Computed values

We ran DFT (r2SCAN) on S trapped at a vacancy of N in MoN (Pnma, #62) (remark: not checked against measurements; the small cell strains the interstitial, raising its energy) and found that its log₁₀(N_vac/N_host) for a trapped S fraction of 0.5 at T = 100 °C is -58.3, its log₁₀(N_vac/N_host) for a trapped S fraction of 0.5 at T = 400 °C is -32.1 and its log₁₀(N_vac/N_host) for a trapped S fraction of 0.5 at T = 800 °C is -20.0. We ran r2SCAN+rVV10 on rescaled r2SCAN geometries on S trapped at a vacancy of Zr in ZrN (Fm-3m, #225) (remark: not checked against measurements; the lowest interstitial has a host atom off its site, which may take a high barrier to reach; in the undisturbed crystal it would dissolve less, bind to vacancies much more strongly and perhaps move faster; the small cell strains the interstitial, raising its energy) and found that its log₁₀(N_vac/N_host) for a trapped S fraction of 0.5 at T = 100 °C is -26.3, its log₁₀(N_vac/N_host) for a trapped S fraction of 0.5 at T = 400 °C is -14.7 and its log₁₀(N_vac/N_host) for a trapped S fraction of 0.5 at T = 800 °C is -9.2. We ran r2SCAN+rVV10 on rescaled r2SCAN geometries on S trapped at a vacancy of Si in MoSi2 (I4/mmm, #139) (remark: not checked against measurements) and found that its log₁₀(N_vac/N_host) for a trapped S fraction of 0.5 at T = 100 °C is -99.9, its log₁₀(N_vac/N_host) for a trapped S fraction of 0.5 at T = 400 °C is -55.3 and its log₁₀(N_vac/N_host) for a trapped S fraction of 0.5 at T = 800 °C is -34.7.